Task: estimate the binary-encounter-Bethe (BEB) theory on G0W0 levels//ωB97X-D3(BJ) result for gaseous W(tBu)Cl5 (name: (tert-butyl)pentachlorotungsten) (remark: not checked against measurements).
Answer: maximum total electron ionization cross section σ_max 34.5 Å² and electron energy at the ionization cross section maximum 69 eV

Task: estimate the binary-encounter-Bethe (BEB) theory on G0W0 levels//ωB97X-D3(BJ) result for gaseous Ta(NEt2)2 (name: bis(diethylamido)tantalum) (remark: not checked against measurements).
Answer: maximum total electron ionization cross section σ_max 36.9 Å² and electron energy at the ionization cross section maximum 68 eV

Q: What does binary-encounter-Bethe (BEB) theory on G0W0 levels//ωB97X-D3(BJ) give for gaseous Ru(dmbd) (name: (2,3-dimethylbutadiene)ruthenium) (remark: not checked against measurements)?
A: The maximum total electron ionization cross section σ_max is 26.6 Å² and the electron energy at the ionization cross section maximum is 68 eV.

Task: estimate the binary-encounter-Bethe (BEB) theory on Hartree-Fock orbitals with an ωB97M-V threshold result for gaseous CF2ClBr (name: bromochlorodifluoromethane) (remark: this method missed its lab check).
Answer: maximum total electron ionization cross section σ_max 9.53 Å²

Q: What does binary-encounter-Bethe (BEB) theory on G0W0 levels//ωB97X-D3(BJ) give for gaseous CoCp(CO)(NMe3) (name: carbonyl(cyclopentadienyl)(trimethylamine)cobalt) (remark: not checked against measurements; a ground state's spin is unsure)?
A: The maximum total electron ionization cross section σ_max is 31.5 Å² and the electron energy at the ionization cross section maximum is 81 eV.

Task: estimate the binary-encounter-Bethe (BEB) theory on Hartree-Fock orbitals with an ωB97M-V threshold result for gaseous GaMe2(OH2) (name: aquadimethylgallium) (remark: this method missed its lab check).
Answer: maximum total electron ionization cross section σ_max 12.0 Å²

Q: What does binary-encounter-Bethe (BEB) theory on G0W0 levels//ωB97X-D3(BJ) give for gaseous RhI2 (name: rhodium diiodide) (remark: not checked against measurements; a ground state's spin is unsure)?
A: The maximum total electron ionization cross section σ_max is 16.9 Å² and the electron energy at the ionization cross section maximum is 58 eV.

Task: estimate the binary-encounter-Bethe (BEB) theory on Hartree-Fock orbitals with an ωB97M-V threshold result for gaseous SbH2F (name: fluorodihydridoantimony) (remark: this method missed its lab check).
Answer: maximum total electron ionization cross section σ_max 5.73 Å²

Task: estimate the binary-encounter-Bethe (BEB) theory on G0W0 levels//ωB97X-D3(BJ) result for gaseous Ta(NtBu)(NEt2) (name: (tert-butylimido)(diethylamido)tantalum) (remark: not checked against measurements).
Answer: maximum total electron ionization cross section σ_max 35.3 Å² and electron energy at the ionization cross section maximum 68 eV

Q: What does binary-encounter-Bethe (BEB) theory on G0W0 levels//ωB97X-D3(BJ) give for gaseous IrOI (name: iodooxoiridium) (remark: not checked against measurements; a ground state's spin is unsure; spin-contaminated)?
A: The maximum total electron ionization cross section σ_max is 12.7 Å² and the electron energy at the ionization cross section maximum is 70 eV.

Task: estimate the binary-encounter-Bethe (BEB) theory on Hartree-Fock orbitals with an ωB97M-V threshold result for gaseous InMePh (name: methyl(phenyl)indium) (remark: this method missed its lab check).
Answer: maximum total electron ionization cross section σ_max 19.9 Å²

Task: estimate the binary-encounter-Bethe (BEB) theory on G0W0 levels//ωB97X-D3(BJ) result for gaseous RhMeCl (name: chloro(methyl)rhodium) (remark: not checked against measurements).
Answer: maximum total electron ionization cross section σ_max 13.9 Å² and electron energy at the ionization cross section maximum 72 eV